{"compound": "a-InGaZnO₄ obtained at a quenching rate of 3 K ps⁻¹", "system": "Ga atom (bonded to 4 O at 1.82 to 1.87 Å), defect-free, melt-quenched sample 7", "method": "HSE06 on r²SCAN geometries", "remark": "such values missed their lab check; a learned potential made the glass", "⁷¹Ga quadrupolar coupling constant C_Q [MHz]": 13.8}